DFT results

- Hf dissolved in Cu at 650 K: DFT-r2SCAN grain boundary segregation free energy -0.845 eV, E<sub>seg</sub>,min -1.05 eV, volume change per dissolved impurity atom 10.8 Å^3
- Fm-3m Pb(100) on Pmc21 AlInN2(100) [wurtzite (11-20)]: r2SCAN+rVV10 minimum atom–atom distance between film and substrate 2.33 angstrom, interface dipole Δ -0.133 eV